Calculated properties

## otherwise H-passivated Si(001)-2×1 surface with rebonded SB steps, reaction SiH4(g) → SiH3* + H* (dissociative adsorption) at two neighbouring rebonded atoms at a step's foot (bare Si and bare Si), 4.73 nm² cell
HSE06-D3(BJ)//r²SCAN+rVV10 results
remark: not checked against measurements
ΔE_ads before reaction (negative if bound): -0.31 eV
E_rxn (product vs. separated reactants): -2.62 eV

## (101)-oriented α-cristobalite SiO2 with 4.9 single surface silanol groups per square nanometer, etch step (*O)3SiCl + HF(g) → (*O)2SiClF + *OH (HF breaking the Si-O back bond), 1.63 nm² cell
r²SCAN+rVV10 results
remark: not checked against measurements
energy of adsorption before reaction (negative = favourable): -0.66 eV
energy of reaction (infinitely separated reactants to product): 0.52 eV
reaction energy at the most favourable site found (product relative to separated reactants): -0.46 eV

## clean Si0.5Ge0.5(001)-(2×1) strained to Si (−2.0%), reaction GeH4(g) → GeH3* + H* (dissociative adsorption) at the two atoms of one dimer (bare Si and bare Si), 2.36 nm² cell
RPBE//r²SCAN+rVV10 results
remark: not checked against measurements; one random arrangement of the alloy
ΔE_ads before reaction (negative if bound): 0.10 eV
E_rxn (product vs. separated reactants): -1.66 eV

## H-covered Ge(110), reaction GeCl2(g) + H* → GeHCl2* (insertion in a surface bond) at a surface Ge atom, 1.36 nm² cell
ωB97M-V//r²SCAN+rVV10 results
remark: not checked against measurements
ΔE_ads before reaction (negative if bound): -0.48 eV
E_rxn (product vs. separated reactants): -1.00 eV